Formula & Space group & System & Method & Remark & Result \\
\hline
titanium disilicide & Cmcm, #63 & $\mathrm{P_{i}}$, other low-lying configuration, P substitutes for a kicked-out Si, 3 Si and 4 Ti nearest neighbours, Si sublattice distorted, 0.38 Å off nearest ideal Si site & RPBE on rescaled r2SCAN geometries & not checked against measurements; the lowest interstitial has a host atom off its site, which may take a high barrier to reach & E − E$_{min}$, E$_{min}$ being r2SCAN's most stable P site (2 Si and 6 Ti neighbours, host Si off its ideal sites), without zero-point correction 0.04 eV \\
IrSi & Pnma & interstitial F, another low site, F next to 1 Si, 1.07 Å from the nearest ideal Si site & RPBE on rescaled r2SCAN geometries & not checked against measurements & E − E$_{min}$, E$_{min}$ being r2SCAN's most stable F site (1 Si and 1 Ir neighbours, host Si off its ideal sites), without zero-point correction 0.08 eV \\